First-principles data

Compound, Symmetry, Functional, Formation energy from the elements [eV per atom]
Al2ZrO5, Cmcm, r2SCAN, -3.37